compound & symmetry & case & theory & remark & result & observed \\
\hline
InS & Fm$\bar{3}$m & - & PBEsol & - & bulk modulus B$_{0}$ 68 GPa & - \\
SiGe & P3m1 & - & PBEsol & - & Debye temperature (elastic) 431.5 K & - \\
SnGe3Te4 & C2/m & +1.6% uniaxial strain along [001] & PET-MAD-S 1.6 (machine-learned potential) & - & average volume per atom 28 Å3/atom & - \\
MoSSe & - & sheet & LDA & doubtful & ionization energy 6.2 eV & - \\
SnBiSbTe$_{4}$ & - & 2D sheet, uniaxial strain of +3% in the sheet plane, transverse to the shortest primitive vector, no Poisson relaxation & PBE & - & average nearest-neighbor distance 3.113 Å; vertical height h between the lowest and highest atoms 11.06 Å; smallest first-neighbour distance of antimony 3.032 Å; longest Sb bond length in the first coordination shell 3.242 Å & - \\
CoNiAl & I4mm & - & PBE & - & N(E) within ~0.2 eV of E$_{F}$ 1.377 states/eV per atom; average v$_{F}$ 1.827 10⁵ m/s; spin polarisation in the vicinity of the Fermi level -58.56 %; maximum local spin moment 0.706 μ_B & - \\
HgZn$_{2}$SeTe$_{2}$ & P3m1 & -1.2% equibiaxial strain in (0001) & PBEsol & - & strain along the (0001) plane normal 0.879 % & - \\
Ge$_{2}$Si$_{3}$ & C2/m & - & GFN1-xTB (tight binding) & - & average volume per atom 23 Å3/atom & - \\
TaTiRu$_{3}$Co$_{3}$ & P4mm & -1% equibiaxial strain in (001) & r²SCAN & - & cell length a 3.687 Å; lattice constant c 7.541 Å; density 11.48 g/cm^3; average nearest-neighbor distance 2.566 Å; smallest first-neighbour distance of cobalt 2.539 Å; longest Co bond length in the first coordination shell 2.673 Å & - \\
orthorhombic perovskite MgTiO$_{3}$ & Pnma & - & PBEsol & - & energy relative to the C2/m phase -14.98 meV atom⁻¹ & - \\
CsCl-type YMg & - & - & PBEsol & - & elastic stiffness c44 40.03 GPa; Poisson's ratio (Voigt–Reuss–Hill average) 0.291 & C44 = 39 GPa \\
Cu$_{2}$InAlO$_{4}$ & P$\bar{3}$m1 & - & PBE & - & cell length a 3.111 Å; lattice constant c 11.67 Å; density 5.654 g/cm^3; average nearest-neighbor distance 1.920 Å; smallest first-neighbour distance of oxygen 1.863 Å; longest O bond length in the first coordination shell 2.012 Å & - \\